{"formula": "tetragonal PdPtS2", "sg": "I4122", "xc": "LDA (VWN)", "remark": "doubtful: it includes the strain energy of another functional's geometry", "ΔH_mix relative to PtS (P42/mmc) and PdS (P42/mmc) [meV/atom]": -0.557}